Simulation summary

| Compound | Symmetry | Case | Method | Remark | Workfunction [eV] | measured |
|---|---|---|---|---|---|---|
| VO₂(100) surface | P-1 | 9.2 Å thick | PBEsol | - | 5.86 | VO2 (P21/c): work function = 4.81 eV |
| InHfSe₂(11-20) surface | R3m | 3.6 Å thick | MS0 | doubtful | 4.10 | - |
| AgRuZrSc(110) surface | P4mm | 9.0 Å thick | r²SCAN | - | 3.91 | - |
| Pd₈Ir(001) surface | I4/mmm | 7.7 Å thick | BLYP | - | 4.78 | - |
| Ni₂AsSe₂ | P6₃/mmc | 2D slab, 2 layers thick | r2SCAN+D3(BJ) | - | 5.36 | - |
| Sn₅PbTe₆(010) surface | C2/m | 6.7 Å thick | LDA | - | 4.67 | - |
| Ga₂Mg | - | thin film exposing the (0001) face, t ≈ 10 Å, outermost Ga atoms replaced with In | r²SCAN | doubtful | 4.36 | - |
| AgPd₂W(110) surface | P4/mmm | 5.9 Å thick | r2SCAN+D3(BJ)-ATM | - | 4.59 | - |
| CuNi₂Ru(11-20) surface | R3m | 7.7 Å thick | GAM | - | 4.18 | - |
| Pd2Si | Fm-3m | (110) surface, 12.0 Å film | r²SCAN | - | 4.82 | Pd2Si (P-62m): work function = 5.1 eV |
| AlMo₄Nb₅(110) surface | P4/mmm | 4.6 Å thick | PBEsol | - | 4.56 | - |
| Pd₂IrMg₆(10-10) surface | P-3m1 | 7.9 Å thick | r²SCAN | - | 3.78 | - |
| Mo₃Ta₃C₄(110) surface | P4mm | 6.6 Å thick | r2SCAN+SOC | - | 3.98 | - |
| Pt₂B | - | thin film exposing the (010) face, t ≈ 8 Å, outermost Pt atoms replaced with Au | PBEsol | - | 4.86 | - |
| NbTaHf₂Ge₂(100) surface | Immm | 3.8 Å thick | r²SCAN | - | 3.92 | - |
| MoTi₄(001) surface | P2₁/m | 8.0 Å thick | PBEsol | - | 3.38 | - |
| PtCoFe(110) surface | I4mm | 7.6 Å thick | PBEsol | - | 5.07 | - |
| Pd₄Te(110) surface | P-42₁c | 7.6 Å thick | PBEsol | - | 4.60 | - |
| AlZn₂La₃(110) surface | P4/mmm | 7.8 Å thick | r²SCAN | - | 3.11 | - |
| Rh₄Cr | - | thin film exposing the (110) face, around 13 Å thick, {210} surface in the parent cubic setting, substitutional Ir on the outermost Rh sites | LDA | doubtful | 5.16 | - |
| ordered Zr₀.₅Ti₀.₅B₂(11-20) surface | P6/mmm | 4.6 Å thick | PBEsol | - | 4.27 | - |
| Y6AsSb5 | C2/m | (010) surface, 6.4 Å film | r²SCAN | - | 4.06 | - |
| Al₃Mn₂Si₂(010) surface | Cm | 7.5 Å thick | vdW-DF-cx | - | 4.15 | - |
| AgBa₂(101) surface | I4/mmm | 11.7 Å thick | r²SCAN | - | 2.35 | - |